Computed values

| crystal | space group | system | experiment | method | remark | result |
|---|---|---|---|---|---|---|
| FeAsS | P21/c | -1.5% biaxial strain in the (001) plane | unstrained FeAsS (P21/c): band gap 0.78 eV | hybrid DFT (HSE06) | doubtful: the k-points may have missed a band edge, or a crossing of bands | theoretical band gap 1.54 eV |
| trigonal Mo$_{2}$S$_{3}$Te | P3m1 | -3% biaxial strain in the (0001) plane | - | HSE06@PBE | - | theoretical band gap 1.13 eV |
| W2Se3Te | Imm2 | -2.4% biaxial strain in the (010) plane | - | PBE+D3(BJ) | doubtful | electron effective mass 0.40 electron masses |
| dhcp aluminum | P6$_{3}$/mmc | started as P63/mmc | Al (Fm-3m): bulk modulus 75 GPa (adiabatic) | EAM (force field) | - | bulk modulus 72 GPa |